We ran r²SCAN on ScMg2Cu3 (space group P4/mmm) and found that its hyperbolic bandwidth is 0.00 eV and its ⟨ε_2^inter⟩ (800–2500 nm) is 34.
We ran r²SCAN+rVV10 shifted to the HSE06 gap on C₉H₂₁O₄P (space group P6₃, no. 173) and found that its n(E ⊥ c) at 589 nm is 1.60 and its refractive index for 589 nm light polarised parallel to the c-axis is 1.59.